Calculated properties

Q: What does r2SCAN+rVV10 give for a freestanding Hf0.5Zr0.5O2 membrane with (111) faces and 6 cation layers, derived from the polar oIII polymorph (Pca2_1) (polar axis c, Hf and Zr in alternate planes, with 1 × (OH⁻ added on the positive face and H⁺ added on the negative face), doped with 1 Sr for Hf and 1 O vacancy per 45 Å² cell, dopants in the outermost cation layer at the polarization's positive face) (remark: not checked against measurements; includes a lasting rearrangement of the host; sensitive to the arrangement of H)?
A: The vacuum-level offset of the doped film minus that of the undoped film (positively polarized surface relative to negatively polarized surface) is -0.95 eV.